Simulation summary

SevenNet-l3i5 (machine-learned potential) predicts that an Al atom occupying a Mn lattice site in Cu3Au-type MnPt₃ (1 of 8 replaced) has a ΔE_sub of -1.04 eV.
DFT (r2SCAN) predicts that a Sb atom occupying a Zn lattice site in orthorhombic zinc silicon nitride (1 of 8 replaced) has a ΔE_sub of 5.74 eV.
DFT (r2SCAN) predicts that a Ti atom occupying a vanadium lattice site in orthorhombic VAl₄O₇ (Cmcm) (1 of 4 replaced) has a ΔE_sub of -0.43 eV.
DFT (r2SCAN) gives a Co atom occupying an Al lattice site (6-fold site) in trigonal Pt₂Al₃ (P3̄m1) (1 of 18 replaced) a ΔE_sub of 1.93 eV.
hybrid DFT (HSE06) predicts that an Ag atom occupying a Pd lattice site in tetragonal Na₂PdH₄ (I4/mmm) (1 of 4 replaced) (remark: doubtful: it includes the strain energy of another functional's geometry) has a ΔE_sub of 3.18 eV.
DFT (r2SCAN) predicts that a Li atom occupying a Sn lattice site in L12 Pt₃Sn (1 of 8 replaced) has a ΔE_sub of -0.25 eV.
hybrid DFT (HSE06) gives a Cd atom occupying a Ga lattice site in monoclinic Ga₂Ti₂O₇ (P2₁/c) (1 of 8 replaced) a ΔE_sub of 3.98 eV.
DFT-PBEsol predicts that a Mo atom occupying a Mg lattice site in normal spinel magnesium aluminium oxide (1 of 8 replaced) has a ΔE_sub of 7.90 eV.
DFT-PBEsol predicts that a Te atom occupying a Se lattice site (site 2 of 3) in monoclinic HfSn₃S₅Se₃ (Cm) (1 of 6 replaced) has a ΔE_sub of 0.46 eV.
DFT (r2SCAN) predicts that a Hg atom occupying an Ag lattice site in monoclinic Ag₂GeSTe₂ (Cm) (1 of 12 replaced) has a ΔE_sub of 0.15 eV.
hybrid DFT (HSE06) gives a Lu atom occupying a La lattice site (next to 10 Mg and 3 Pd) in orthorhombic Mg₄La₂PtPd (Amm2) (1 of 6 replaced) a ΔE_sub of 0.27 eV.
hybrid DFT (HSE06) gives a P atom occupying an O lattice site (2-fold site) in orthorhombic Al₅N₃O₃ (Pmm2) (1 of 12 replaced) (remark: doubtful: it includes the strain energy of another functional's geometry) a ΔE_sub of 6.04 eV.
PET-OMat-S (machine-learned potential) gives Ti substituting for Ca in Ca2AgGa6Sn (C222) (1 in 6) a ΔE_sub of 2.50 eV.
PET-OMat-S (machine-learned potential) predicts that Se substituting for S (site 3 of 6) in MgCd2Zn3S6 (P3m1) (1 in 24) has a ΔE_sub of 0.29 eV.
N12 predicts that a B atom occupying a Si lattice site (site 1 of 2) in tetragonal MgCdSi₂P₄ (I4̄) (1 of 8 replaced) has a ΔE_sub of 1.66 eV.
PET-OMat-S (machine-learned potential) gives P substituting for Se in MgSe (P42/mnm) (1 in 16) a ΔE_sub of 2.21 eV.
BEEF-vdW gives a K atom occupying a Rb lattice site (site 1 of 2) in hexagonal Rb₂Mo₃As₃ (P6̄m2) (1 of 8 replaced) a ΔE_sub of 0.09 eV.
hybrid DFT (HSE06) predicts that a Cs atom occupying a Ba lattice site in orthorhombic BaMgLa₂O₅ (Immm) (1 of 5 replaced) (remark: doubtful: the run may have ended in a false, metastable or unconverged electronic or spin state) has a ΔE_sub of 4.96 eV.
SevenNet-l3i5 (machine-learned potential) gives a Li atom occupying a Ce lattice site in tetragonal CeFe₂P₂ (I4/mmm) (1 of 5 replaced) a ΔE_sub of 1.58 eV.
DFT (r2SCAN) predicts that a Pb atom occupying a Na lattice site in rhombohedral KNa₂Au₃As₂ (R3̄m) (1 of 8 replaced) has a ΔE_sub of 1.76 eV.
SCAN+rVV10 gives Mo substituting for Ga in wurtzite GaN (P63mc) (1 in 18) (remark: doubtful: it includes the strain energy of another functional's geometry) a ΔE_sub of 3.73 eV.
hybrid DFT (HSE06) gives a Sn atom occupying a Nb lattice site in hexagonal Ba₄Nb₂O₉ (P6₃/m) (1 of 4 replaced) (remark: doubtful: it includes the strain energy of another functional's geometry) a ΔE_sub of 7.61 eV.
DFT-PBEsol predicts that a P atom occupying a Te lattice site (site 6 of 7) in trigonal Zr₃TiSeTe₇ (P3m1) (1 of 21 replaced) (remark: doubtful: it includes the strain energy of another functional's geometry) has a ΔE_sub of 0.63 eV.
hybrid DFT (HSE06) predicts that a P atom occupying a N lattice site (site 2 of 2) in orthorhombic CdSiN₂ (Pna2₁) (1 of 16 replaced) (remark: doubtful: it includes the strain energy of another functional's geometry) has a ΔE_sub of 2.07 eV.
DFT-PBEsol gives Ge substituting for Al (10-fold site) in LaMn4Al8 (C2/m) (1 in 16) (remark: not the ground state) a ΔE_sub of -0.09 eV.
vdW-DF2 predicts that a Rh atom occupying a Si lattice site (next to 6 Co and 3 Ti) in trigonal TiCoSi (P31m) (1 of 9 replaced) has a ΔE_sub of 1.10 eV.
hybrid DFT (HSE06) gives a Ru atom occupying a Cd lattice site in zinc-blende cadmium(II) selenide (F4̄3m) (1 of 16 replaced) (remark: doubtful: it includes the strain energy of another functional's geometry) a ΔE_sub of 3.04 eV.
MACE-MPA-0 (machine-learned potential) gives a Cl atom occupying an O lattice site in rhombohedral Sr₂MgRhO₆ (R3̄) (1 of 18 replaced) (remark: not the ground state) a ΔE_sub of 0.62 eV.
TM predicts that a Ni atom occupying a Co lattice site in tetragonal TiCo₂Al₅ (I4/mmm) (1 of 8 replaced) (remark: doubtful: it includes the strain energy of another functional's geometry) has a ΔE_sub of -0.17 eV.
PET-MAD-S 1.6 (machine-learned potential) gives a Zr atom occupying a Ti lattice site in tetragonal TiAgZn₆ (P4/mmm) (1 of 4 replaced) a ΔE_sub of -0.28 eV.
DFT (r2SCAN) gives Ge substituting for As in La2Ir4AsP3 (P-4m2) (1 in 4) a ΔE_sub of 0.13 eV.
SevenNet-0 (machine-learned potential) predicts that an O atom occupying a F lattice site in trigonal NaInTiF₆ (P312) (1 of 18 replaced) has a ΔE_sub of 1.25 eV.